Computed values

| crystal | space group | functional | remark | result |
|---|---|---|---|---|
| KRbAuBr3Cl | Pm | DFT (LDA) | doubtful: it includes the strain energy of another functional's geometry | formation energy -1.32 eV/atom |
| monoclinic Zr2WS6 | No. 12 | optB88-vdW | - | calculated band gap 0.00 eV |
| monoclinic Cd3HgZn2Se6 | No. 8 | DFT-r2SCAN | - | electron effective mass 0.08 m_e |
| Cs2MgIBr3 | Immm | DFT-HSE06 | - | calculated band gap 4.30 eV |